First-principles data

HSE06 gives Ca2YbRuO6 (#14) a calculated smallest direct gap of 2.63 eV.
r2SCAN predicts that Y4AgSeS2 (#10) has a CIELAB lightness L* of 74, a CIE a* of -3, a yellowness (b*) of 11 and a C* value in CIELAB color space of 11.
r2SCAN+rVV10 predicts that BaCu2SnSeS3 (#1) has an electron m* at 2° relative to the c axis of 0.22 m₀, an effective mass m_n* for electrons 21° away from [11−1] of 0.29 m₀ and an effective mass m_n* for electrons 19° away from [1−10] of 0.53 m₀.
r2SCAN gives Sr2MgAu4In3 (P-4m2) an Im ε_inter at ħω = 0.5 eV of 79, an Im ε_inter at ħω = 0.75 eV of 38, an Im ε_inter at ħω = 1 eV of 30, an Im ε_inter at ħω = 1.25 eV of 25, an Im ε_inter at ħω = 1.5 eV of 25 and an Im ε_inter at ħω = 2 eV of 13.
r2SCAN gives HfZr2N (Immm) an EFG V_zz (Hf) of -28.8 ×10²¹ V/m², an electric field gradient asymmetry η at the hafnium nucleus of 0.50, a Hf quadrupolar coupling constant C_Q (absolute value) of 2350 MHz, a frequency of the uppermost Hf NQR line of 490 MHz, an EFG V_zz (Zr) of 6.89 ×10²¹ V/m² and an electric field gradient asymmetry η at the zirconium nucleus of 0.42.
r2SCAN predicts that Ag5Sb (Amm2) has a minimum Ag–Ag interatomic distance of 2.88 Å and a shortest Ag–Sb distance of 2.99 Å.
r2SCAN shifted to the HSE06 gap gives Sm3InS6 (#58) a long-wavelength refractive index of 2.67, a high-frequency dielectric constant ε_∞ of 7.12, a n at 589 nm of 2.91, a birefringence in the long-wavelength limit of 0.068, a birefringence (λ = 589 nm) of 0.138 and a direct absorption edge (α = 1 μm⁻¹) of 2.32 eV.
HSE06 predicts that ZrTiN2 (#166) has a calculated electronic band gap of 0.00 eV.